DFT results

crystal  symmetry  case  method  remark  result
MgCp2 adsorbed on fluorinated α-Al2O3(0001), with 15.3 bridging F per nm²  -  molecular adsorption, coverage 0.73 nm⁻²  rev-vdW-DF2//r2SCAN+rVV10  not checked against measurements  E_ads (negative for stable adsorption) -0.34 eV
amorphous SiO2 with 4.1 OH groups/nm²  -  intact adsorbed ZrCp(NMe2)3, surface coverage 0.69 nm⁻²  r2SCAN on r2SCAN+rVV10 geometries  one small patch, and a learned potential made the glass; the surface is metastable, as it has a lower form; at best metastable, as a reacted form is lower  vacuum level with the adsorbate relative to that of the adsorbate-free surface -0.85 eV
the reaction CH3CH(CH3)O* → CH3C(CH3)O* + H* on N/Ti-terminated TiN(100)  -  -  harmonic transition-state theory on RPBE//rev-vdW-DF2  -  log10 k_fwd (s⁻¹) at 200 °C -2.5; log10 k_fwd (s⁻¹) at 300 °C 0.2; log10 k_fwd (s⁻¹) at 400 °C 2.1; log10 of the site-normalized backward rate constant in s⁻¹ at unit coverages, 300 °C 13.1
additional iridium atom in the amorphous HfO2 matrix  -  total charge +2, EF halfway between the band edges, sample mean over cells with the metal at each cell's lowest-energy site  PBEsol on r2SCAN geometries  not checked against measurements; a learned potential made the glass; the glass settled further in some cells  insertion energy relative to bulk Ir 3.59 eV; dissolution energy with respect to a free Ir atom -4.78 eV
a-InGaZnO4 obtained at a quenching rate of 270 K ps⁻¹  -  O atom (bonded to 2 In and 2 Ga at 1.86 to 2.26 Å), pristine, quenched model 1  r²SCAN  such values missed their lab check; a learned potential made the glass; the sign means little, as η is near 1  ¹⁷O quadrupole coupling constant (C_Q) 2.36 MHz; quadrupole asymmetry parameter η 1
gas-phase formation of Cu(SiCl3) and SiCl4 from CuCl and Si2Cl6 by silylation  -  -  ωB97X-D3(BJ)  -  new Cu–Si bond length in the first product 2.23 Å; Mayer bond order of the new Cu-Si bond in the first product 1.04; q_Cu (Hirshfeld, product 1) 0.30 e; interatomic distance R(Si-Cl) of the newly created bond in the second product 2.02 Å; Mayer bond index for the Si-Cl bond formed in the second product 1.25; partial atomic charge of silicon in the second product (Hirshfeld method) 0.34 e
aqueous conversion of [MoOCl2(H2O)3] (distorted octahedral, singlet) to [MoCl2(OH)2(H2O)2] (octahedral, triplet)  -  equation balanced using liquid H2O  PBE0-D3(BJ)/SMD//B3LYP-D4 with no outer waters  not checked against measurements  standard Gibbs free energy change at 25 °C -17.3 kJ mol⁻¹
clean W(110)  -  MoCl5 adsorbed on a full inhibitor layer of bis(dimethylamino)dimethylsilane (bound by SiMe2(NMe2)2 → SiC4H12N* + C2H6N*; 1.3 per nm²), less one molecule per cell,, in-plane cell area 1.48 nm², pressure of the gas 10 Pa  transition-state theory on optB88-vdW//r2SCAN+rVV10  not checked against measurements; with estimated vibrations  log10 of the equilibrium fractional coverage by the intact molecule at 400 °C, ignoring reactions 0.0
polar o-ZrO2 with 6.25% of the cations replaced by Ti  -  single-domain (111) epitaxial film at +1% in-plane biaxial strain, single Zr30Ti2O64 SQS, 1 ∥ long axis, 3 ∥ polarization defined relative to the fluorite phase  r²SCAN  not checked against measurements  elastic stiffness C11 257 GPa; elastic stiffness C22 362 GPa; elastic stiffness C33 366 GPa; elastic stiffness C23 114 GPa; elastic stiffness C13 65 GPa; elastic stiffness C12 89 GPa
H interstitial in amorphous In-Ga-Zn-O (In:Ga:Zn = 2:1:3)  -  -  HSE06 (relaxed in HSE06)  a learned potential made the glass; not checked against measurements; the RPA puts such levels lower in energy  standard deviation across samples of the (+1/-1) charge transition level, using the most stable site for each charge state (hydride only for charge -1) 0.13 eV
Ag-decorated Σ7(321)/[-111] STGB in fcc-Cu  -  occupying Cu lattice sites, 1.05 solutes per nm²  r2SCAN + Landauer transport  this method missed its lab check on pure metals' clean boundaries; may not be converged  ΔRA relative to the clean boundary 0.001 fΩ m²; Sharvin-corrected specific resistance 0.157 fΩ m²; average reflection probability R 15.2 %; Landauer conductance per unit area 0.9701 ×10¹⁵ S/m²
Si_Ti substitutional defect at the (131) twin boundary in C54-type TiSi2  -  one antisite atom per 0.73 nm², with a the shortest axis and c the longest  GGA-PBEsol  not checked against measurements  segregation energy at the most stable site, relative to a substitutional site in bulk TiSi2 (negative = favorable segregation) -1.17 eV
layered hexagonal (held flat) AlN with B on 8.33% of the cation sites  -  clamped to the wurtzite phase's (0001) plane at 0% biaxial strain, one quasi-random Al44B4N48 cell  r²SCAN  not checked against measurements  cell length a 3.065 Å; cell length c 4.596 Å
C2/m β-Ga2O3 with 1.67% W substitution on the Ga sublattice (6.3×10²⁰ dopants/cm³)  -  charge-neutral periodic doping, site bonded to 6 oxygen atoms, cell fixed to the undoped r2SCAN lattice, dopant site symmetry m, no spin-orbit interaction  LAK on r2SCAN geometries  not checked against measurements; dopant states pin the Fermi level, so the carrier count is an estimate  EF − EC 0.229 eV
Mo/Ta(2 ML)/Mo(110) with the overlayer pseudomorphic, single adatom  -  -  RPBE  not checked against measurements; the added element's arrangement is assumed  lowest hopping diffusion barrier 0.479 eV
gaseous InMe(NEtMe)⁺  -  cation of: (ethylmethylamido)(methyl)indium  ωB97M-V//ωB97X-D3(BJ)  -  ground-state multiplicity 1
titanium trialuminide (TiAl3)  I4/mmm  Na_Al defect, lowest-energy inequivalent site  r²SCAN  -  partial charge on sodium from Bader analysis 0.71 e; atomic magnetic moment of sodium 0.0 Bohr magnetons; relaxation volume ΔV_rel 8.1 Å3; shortest Na-Ti interatomic distance 2.82 Å; shortest Na-Al interatomic distance 2.90 Å
SiMe4 adsorbed on fluorinated monoclinic HfO2(-111), with 18.3 F per nm²  -  coverage 0.76 per nm², intact  r2SCAN+rVV10  the surface is metastable, as it has a lower form; a bond of the surface opens  shortest interfacial H-Hf bond, adsorbate H to substrate Hf 2.69 Å; maximum change in Si–C bond length upon adsorption 0.017 Å
amorphous In-Ga-Zn oxide (In:Ga:Zn = 2:1:2)  -  O atom (neighbours Zn at 1.95 Å (which has 4 O), Zn at 2.09 Å (4 O), In at 2.15 Å (5 O), Zn at 2.16 Å (4 O); 2.66 Å from the defect) at interstitial H (charge 0; as H on metal; nearest metals Zn at 1.7 Å, Ga at 3.0 Å, Zn at 3.4 Å, In at 3.4 Å and In at 3.5 Å)  r²SCAN  a learned potential made the glass; the structure isn't a minimum in HSE06; this form is never the stable one in HSE06  isotropic ¹⁷O hyperfine constant a_iso -44.6 MHz; ¹⁷O hyperfine coupling Axx (smallest-magnitude principal value) -25.7 MHz; ¹⁷O hyperfine principal value (intermediate in magnitude) -26.2 MHz; ¹⁷O HFC tensor principal value of greatest magnitude -81.9 MHz
nickel monosilicide (NiSi)  Pnma  0.2 at% Si above stoichiometry  RPBE + transition-state theory with r2SCAN vibrations  the same calculation in r2SCAN missed its lab check on diffusion in compounds; a lower path may exist  Ea(Si, ∥ c, 300 °C) for net transport, non-tracer 2.05 eV; log10 D_Si (cm²/s) at 100 °C, ∥ c, net transport, not tracer -31.7; log10 D_Si (cm²/s) at 300 °C, ∥ c, net transport, not tracer -22.1; log10 D_Si (cm²/s) at 400 °C, ∥ c, net transport, not tracer -19.3
the gas-phase reaction HfCp2Cl2 + Si(NH2)4 → Hf(NHSi(NH2)3)CpCl2 + CpH  -  second reactant: a molecular model of an amino group; surface modeled: silicon nitride  ωB97X-D3(BJ)  the new group bends back onto the metal, which a surface may not allow  new Hf–N bond length in the first product 2.07 Å; Mayer bond order of the new Hf-N bond in the first product 1.00; q_Hf (Hirshfeld, product 1) 0.57 e
amorphous gallium zinc oxide with an atomic Ga:Zn ratio of 1:5  -  O atom (neighbours Zn at 1.95 Å (which has 4 O), Zn at 1.95 Å (4 O), Ga at 2.08 Å (4 O), Zn at 2.11 Å (5 O); 3.87 Å from the defect) at an O vacancy holding one H (charge -1; as H on metal; the missing O was bonded to 1 Ga and 3 Zn; nearest metals Zn at 1.4 Å, Zn at 1.9 Å, Zn at 2.0 Å, Ga at 2.3 Å and Zn at 3.3 Å)  LAK on r2SCAN geometries  such values missed their lab check; a learned potential made the glass; it may ionize in a larger cell; metals trap two of the electrons, and in HSE06 such forms are almost never as stable as charge +1  ¹⁷O quadrupole coupling constant (C_Q) 3.47 MHz; quadrupole asymmetry parameter η 0.40
Cu3Au-type Mg3In  -  -  r2SCAN with spin–orbit coupling + Boltzmann transport  the same calculation in r2SCAN missed its lab check  resistivity due to electron-phonon scattering at 295 K 6.35 μΩ·cm; resistivity due to electron-phonon scattering at 373 K 8.13 μΩ·cm; resistivity due to electron-phonon scattering at 673 K 14.9 μΩ·cm
GaAs  F-43m  O on As's site at the As core of the 30° Shockley partial, Burgers vector 1/6⟨112⟩, line along ⟨110⟩, glide plane (111), core structure: glide set, with its core atoms paired along the line, one defect per 16.0 Å of line  dielectric-dependent r2SCAN hybrid on r2SCAN geometries  the same calculation in r2SCAN missed its lab check in Si; includes the potential of a charged line, which depends on the cell  binding energy to the dislocation (positive = attractive) for a mid-gap Fermi level, charge state -1 at the core and +1 in the bulk 1.81 eV
reaction MoOCl4* + SiCl3* → MoOCl3* + SiCl4* on the Si-terminated tetragonal MoSi2(112) surface  -  -  harmonic transition-state theory on r2SCAN+rVV10//rev-vdW-DF2  the same calculation in rev-vdW-DF2 missed its lab check on barriers; a lower path, on which other bonds change too, may exist; a much lower path may exist; further bonds break past the saddle  log10 of the site-normalized backward rate constant in s⁻¹ at unit coverages, 300 °C -6.8
4H-silicon carbide  P6_3mc  Cl_C defect, C(h) site, total magnetization 0 μ_B (q = +1) and 1 μ_B (q = 0)  DD-r2SCAN + one-dimensional multiphonon theory with HSE06 coupling  the spin is unsure; a lower electronic state was found; from an extrapolated curve; near or past the s-wave limit, so it only shows fast capture; such values missed their lab check badly, and real capture can be far faster  electron capture cross section by direct multiphonon emission at 300 K for the defect in charge state +1 1.3e-13 cm²
Si(100)-2×1 surface saturated with H–Si–Si–OH dimers, all oriented the same way within a row  -  O atom (in CO2; bonded to C) of reacted CO2 (inserted into a surface Si-Si bond), surface coverage 0.85 nm⁻²  r2SCAN ΔSCF on r2SCAN+rVV10 geometries  other products may be lower; less sure, as electrons probably drifted into a level that the hole pulls down  O 1s core-level binding energy (CLBE, from the surface's pre-adsorption vacuum level, aligned to one measured peak) 535.97 eV
gaseous MoO2(acac)2⁻  -  doublet, anion of: bis(acetylacetonato)dioxomolybdenum  ωB97X-D3(BJ)  -  shortest center-to-ligand Mo-O distance 1.712 Å; longest center-to-ligand Mo–O distance 2.268 Å; narrowest O–Mo–O angle 71 degrees; maximum O-Mo-O angle 171 degrees
ZrO2 (polar orthorhombic, No. 29) doped with Sc and Nb on 12.5% and 12.5% of the cation sites respectively  -  stress-free, Zr24Sc4Nb4O64 SQS supercell, one configuration  r2SCAN+rVV10  not checked against measurements  cell length a 5.249 Å; lattice constant b 5.027 Å; cell length c 5.058 Å
the aqueous cleavage of the Si-N bond of Si(OH)3-NHBH2 (a cluster model of SiBN) by H3PO4  -  3 further explicit waters, etchant at 1 mol/L, direct path with no adduct  r2SCAN-D4/SMD//B3LYP-D4  this method missed its lab check; the change with temperature is unreliable; ωB97M-V's Si-N barriers are far below those from measured etch rates  lg(k/s⁻¹) per bond from Eyring theory at 80 °C and c(etchant) = 1 mol/L -3.0; lg(k/s⁻¹) per bond from Eyring theory at 160 °C and c(etchant) = 1 mol/L -2.0
unsupported (0001) nanosheet of 4 cation layers taken from the wurtzite polymorph of GaN (P6_3mc)  -  2×2 in-plane supercell, A = 35 Å², 3 OH⁻ added to the positive termination and an equal number of H⁺ to the negative one  PBEsol on r2SCAN+rVV10 geometries  not checked against measurements  E_surf (mean of both faces, relative to the crystal and free H2O at 0 K) 0.2 J m-2; ΔE vs. bulk WZ (P63mc) + free H2O at 0 K 65.6 meV per cation
gas-phase dissociative ionization e⁻ + TiCl2(OMe)2 → TiCl(OMe)2 + Cl⁺ + 2 e⁻  -  -  PBE0-D3(BJ)//ωB97X-D3(BJ)  not checked against measurements  0 K thermochemical limit for the reaction 17.07 eV